Simulation summary

WRuPtPd [Pmmm] | SCAN | density of states within about 0.2 eV of the Fermi level 0.817 states/eV per atom | mean Fermi velocity 3.357 10⁵ m/s
Ba2Y2Zn3Ag5 [P1] | SG4 (remark: doubtful: it relaxed to a cell whose proportions differ from the given one's by over 8%) | density of states within about 0.4 eV of the Fermi level 0.664 states/eV per atom | energy of mixing from BaYZn4 and BaYAg4 in the Immm structure -19.93 meV/atom